Calculated properties

wurtzite AlN(0001) film sandwiched between two Pt(111) electrodes under short-circuit boundary conditions, 8 cation planes thick, fcc Pt strained to fit the film, abrupt single-domain model, with 1/3 N removed and 1/3 O added for each outermost cation at its top interface, polarized away from the top interface by RPBE on r2SCAN+rVV10 geometries (remark: not checked against measurements; an electrode reconstructed; an electrode reconstructed in the reference capacitor; includes any change in the interface's reconstruction) => energy change from the stoichiometric interface (relative to N2 and O2 at 0 K, uncorrected) -3.67 eV per N replaced